DFT results

Li2Co3F8 (P4332) by r²SCAN+U → volume 11.6 Å³ per atom
chromium iron phosphide CrFeP₄ (P2/m) by r²SCAN → density 4.68 g/cm³, energy above competing phases 65 meV/atom, cohesive energy 4.00 eV/atom
KHgInO3 (P-1) by r²SCAN → density 6.85 g/cm³, energy above competing phases 3 meV/atom, cohesive energy 3.38 eV/atom
lithium manganese fluoride LiMnF₄ (P2₁/c) by GGA-PBE → density 3.31 g/cm³, energy above competing phases -6 meV/atom, cohesive energy 4.32 eV/atom
AsHBr₂ (P2₁) by HSE → calculated least direct gap 3.72 eV
LiTc intermetallic (P-6m2) by r²SCAN → bulk modulus 125 GPa
yttrium platinum silicide YPt₂Si₂ (P4/nmm), compare: elements by GGA-PBE → volume in PBE 17.43 Å³ per atom, formation energy in PBE -1.094 eV per atom
rock-salt CaO (Fm-3m) by r²SCAN → shear modulus 82 GPa, Young's modulus 200 GPa [observed: shear modulus 81.2 GPa (cubic), Young's modulus 200 GPa (ceramic)]
chalcopyrite CuInS2 (I-42d) by r²SCAN → calculated band gap 0.35 eV [observed: band gap 1.55 eV (bulk)]
α-WB (I4₁/amd) by r²SCAN → energy of formation -0.37 eV per atom [observed: formation enthalpy -63 kJ/mol (α, tetragonal Bg α-MoB-type, 298 K)]
Li3FeN2 (Ibam) by r²SCAN+rVV10 → density 3.19 g/cm³, energy above competing phases -87 meV/atom, cohesive energy 3.82 eV/atom
potassium lithium iron sulfide KLiFeS₂ (Cm) by r²SCAN → calculated least direct gap 1.05 eV